B19 WIr (Pmma), (100) surface, 8.9 Å film; GGA-PBEsol; density of states within about 0.2 eV of the Fermi energy: 0.800 states/eV per atom
NbWSe4 (P-6m2), Nb_W (q = 0), 24-atom cell, from the pure elements; rev-vdW-DF2 (remark: doubtful: it includes the strain energy of another functional's geometry); E_f: -1.03 eV
ordered Hf0.5Zr0.5TaNbN3 (Cm); GGA-PBE; ΔHf: -1.30 eV per atom
nickel disilicide(1 1 1) surface (Fm-3m), 12.4 Å film; GGA-PBEsol; E_surf: 1.20 J/m²
Ga4AlAs3PSb (Cm); SevenNet-l3i5 (machine-learned potential); polycrystalline longitudinal elastic wave velocity vl: 4.639 km/s; S-wave velocity of the polycrystalline material: 2.541 km/s; Debye temperature from elastic wave velocities: 291.7 K
SnSeS(1 1 0) surface (Imma), 13.3 Å film; revPBE+D3(BJ); electron affinity: 5.11 eV
rutile-type chromium dioxide(0 0 1) surface, 5.8 Å film; GGA-PBE; mean NN distance: 1.764 angstrom; slab thickness between the outermost nuclei: 4.763 angstrom; minimum atomic pair distance r_min: 1.725 angstrom
ScTi3N4 (R-3m); AM05; density of states within about 0.4 eV of the Fermi energy: 0.341 states/eV per atom
Pb2TiSnO6(0 1 0) surface (Amm2), 16.0 Å film; LDA (remark: doubtful: it includes the strain energy of another functional's geometry); E_surf: 0.83 J/m²
GaAlAs2 (P3m1), (11-20) surface, 4.0 Å film; r2SCAN+D4; E_surf: 0.71 J/m²
Ni3Fe, (111)-oriented film, about 8 Å thick, with Pt for the outermost Ni; GGA-PBEsol (remark: doubtful); density of states within about 0.2 eV of the Fermi energy: 0.910 states/eV per atom; near-EF spin polarization: -31.06 %; largest on-site spin moment: 3.033 μ_B
VO2 (Pnma), (001) surface, 16.8 Å film; GGA-PBEsol; E_surf: 1.09 J/m²
MoGaAs(1 0 0) surface (I4mm), 4.9 Å film; GGA-PBEsol; mean NN distance: 2.520 angstrom; slab thickness between the outermost nuclei: 4.121 angstrom; minimum atomic pair distance r_min: 2.291 angstrom
HfWS2Se2 (P3m1), Va_Se (q = 0) (next to 3 Hf), 24-atom cell, from the pure elements; rev-vdW-DF2; E_f: 2.15 eV
B2 ScAg (Pm-3m), (110) surface, 12.0 Å film; r2SCAN+rVV10 (remark: doubtful: it includes the strain energy of another functional's geometry); E_surf: 1.43 J/m²
ordered In0.5Ga0.5S (R3m); PBE+D3(BJ); c13: 12.28 GPa; c33: 38.05 GPa; c44: 10.38 GPa; Hill-averaged Poisson ratio: 0.255